Calculated properties

formula & system & method & remark & ⁶⁹Ga isotropic hyperfine coupling [MHz] & anisotropic part (A∥ − a$_{iso}$)/2 of the ⁶⁹Ga hyperfine interaction [MHz] \\
\hline
GaN & pair made of Li at the Ga position and P at the N position, charge -1, spin 1/2, about C3v symmetry, nucleus: Ga with 3 N at 1.93 to 1.95 Å and 1 P at 2.24 Å, 2.24 Å from the atom with the most spin, mean of 3 alike & r2SCAN on HSE06 geometries & the isotropic part lacks core polarization; in a test radical the isotropic part was over 25% off the all-electron value & -25.3 & 4.27 \\